DFT results

formula & case & functional & remark & isotropic ¹³⁷Ba hyperfine coupling a [MHz] & axial ¹³⁷Ba hyperfine coupling b (A∥ = a + 2b) [MHz] \\
\hline
monoclinic hafnium oxide & Ba–Ta defect pair (Ba_Hf–Ta_Hf), charge -2, spin 1/2, about C1 symmetry, nucleus: Ba with 7 O at 2.36 to 2.59 Å, part of the defect, 3.35 Å from the atom with the most spin & r2SCAN on HSE06 geometries & the isotropic part lacks core polarization & -3.45 & 0.50 \\